DFT results

ordered Hg0.25Zn0.75S0.25Te0.75 (#156), +1.6% biaxial strain in the (10-10) plane / Stillinger-Weber (force field) / lowest optical phonon at the zone centre (negative if imaginary): 36.05 cm⁻¹
Mg3Cd3S2Se4 (#156) / PBEsol (remark: without LO-TO splitting) / highest zone-center phonon frequency: 362 cm-1
ZnHg2SeTe2 (#44), at 3 GPa / r2SCAN (remark: without LO-TO splitting) / highest zone-center phonon frequency: 194 cm-1
ordered In0.5Al0.5S0.5Te0.5 (#6), +1% biaxial strain in the (001) plane / PBEsol / energy relative to the unstrained cell: 0.697 meV/atom / mean in-plane stress, positive in tension: 0.435 GPa
AgCuAl2 (Cmme) / PET-MAD-S 1.6 (machine-learned potential) (remark: without LO-TO splitting) / highest zone-center phonon frequency: 311 cm-1
ZrTiNiSi3 (Amm2) / PET-OMat-S (machine-learned potential) / formation energy: -0.5 eV/atom
CuCa5 (#123) / r2SCAN / density of states within about 0.4 eV of the Fermi level: 0.982 states/eV per atom / highest zone-centre vibration of the computed cell: 184.7 cm⁻¹
Zr4N2TeSe (P-6m2) / PBEsol / density of states within about 0.2 eV of the Fermi level: 0.422 states/eV per atom / shear modulus (Hill average): 91.40 GPa / Young's modulus (Hill average): 230.3 GPa / elastic constant C11: 257.6 GPa / elastic constant C12: 87.19 GPa / elastic constant C13: 117.4 GPa
Al4TiY (#216), on the lattice of YScAl4 / PBEsol / phonon-limited resistivity at 300 K: 24 μΩ cm
ordered Hf0.5Zr1.5Pd (#99) / PET-OMAD-S (machine-learned potential) / volume: 19 Å³/atom
ordered Al0.25Ga0.75Y (#123) / PBEsol / bulk modulus: 70 GPa
ordered Zr0.5Ti0.5Te2 (#10), -1.2% biaxial strain in the (100) plane / r2SCAN-L (remark: doubtful) / density of states within about 0.2 eV of the Fermi level: 0.328 states/eV per atom
Sc2ZnSnO6 (R3), +2% uniaxial strain along [0001] / DD-r2SCANH / calculated smallest direct gap: 5.805 eV
AgPd3 (#166) / r2SCAN / volume: 15 Å³/atom
SrSnF6 (P312) / PBEsol / elastic constant C33: 59.18 GPa / elastic constant C44: 32.21 GPa / Poisson's ratio (Hill average): 0.289 / longitudinal speed of sound in a polycrystal: 3.320 km/s / transverse speed of sound in a polycrystal: 1.809 km/s / elastic Debye temperature: 232.1 K
MoSiGe (#153) / MACE-MPA-0 (machine-learned potential) / formation energy: -0.3 eV/atom
LuH2Se2Cl (P21/m) / MACE-MPA-0 (machine-learned potential) / lowest optical phonon at the zone centre (negative if imaginary): 39.50 cm⁻¹
Sc2In2GaN5 (R-3m) / PET-OMAD-S (machine-learned potential) / formation energy: -0.8 eV/atom
NbNaAg2Se4 (#121), on the lattice of K2NaNbSe4 / MS1 / calculated smallest direct gap: 0.954 eV
BiLuRb2S4 (#10), at 4 GPa / HSE06 / calculated band gap: 2.8 eV
ordered In0.5Al0.5P0.5As0.5 (#25), -0.75% uniaxial strain along [001] / GW (G₀W₀@HSE06) / calculated band gap: 1.9 eV
Hf2TaNbGe2 (P-4m2) / rev-vdW-DF2 / density of states within about 0.2 eV of the Fermi level: 0.363 states/eV per atom
SrZrSO6 (P312), +1.2% shear strain between [11-20] and [0001] / PBEsol (remark: without LO-TO splitting) / highest zone-center phonon frequency: 738 cm-1
ordered ZnGe0.5Si0.5As2 (#121) / r2SCAN+rVV10 / formation energy: -0.2 eV/atom